Calculated properties

[DFT (r2SCAN)] Ti4AlN3 MAX phase, S atom occupying a N lattice site (site 2 of 2), 16.7% S (remark: doubtful: the moment doesn't fit the electron count, so bands are partly filled on this k-mesh): net spin magnetization integrated over the cell = 0.521 μB, highest spin magnetic moment among all atomic sites = 0.226 μB
[DFT (r2SCAN)] monoclinic ordered InP0.5As0.5 in Cm, Fe atom occupying an In lattice site (site 1 of 8), 1 in 16: net spin magnetization integrated over the cell = 5 μB, highest spin magnetic moment among all atomic sites = 3.603 μB
[DFT-PBEsol] orthorhombic In3GaP3Sb in Amm2, neutral P on the Ga site, 32-atom cell: net spin magnetization integrated over the cell = 0.100 μB, highest spin magnetic moment among all atomic sites = 0.014 μB
[DSH] Ga2Al3P5 in I-4m2, Ge substituting for P (site 1 of 3), 1 in 25 (remark: doubtful): net spin magnetization integrated over the cell = 1 μB
[DFT (LDA)] trigonal MgCd5Se2Te4 in P3m1, Sb atom occupying a Te lattice site (site 3 of 4), 1 in 12 (remark: doubtful: the moment doesn't fit the electron count, so bands are partly filled on this k-mesh): net spin magnetization integrated over the cell = 0.553 μB, highest spin magnetic moment among all atomic sites = 0.102 μB
[vdW-DF2] tetragonal YSc7N8 in P4/mmm, C atom occupying a N lattice site (site 3 of 5), 12.5% C (remark: doubtful): net spin magnetization integrated over the cell = 0.138 μB, highest spin magnetic moment among all atomic sites = 0.038 μB
[SCAN+rVV10] Ca2AgBiSe4 in P2/m, neutral Bi vacancy, 32-atom cell (remark: doubtful: the moment doesn't fit the electron count, so bands are partly filled on this k-mesh): net spin magnetization integrated over the cell = 2.197 μB, highest spin magnetic moment among all atomic sites = 0.181 μB
[DFT-PBEsol] CuGaBr4 in I-4, neutral Ga vacancy, 30-atom cell: net spin magnetization integrated over the cell = 3 μB, highest spin magnetic moment among all atomic sites = 0.284 μB